Calculated properties

Within DFT-r2SCAN, rhombohedral LaYGa2O6 in R32, no. 155 (remark: doubtful: the cell and its end members may not have kept one structure) is found to have a mixing energy relative to LaGaO3 and YGaO3 in the R-3c structure of 12.51 meV atom⁻¹.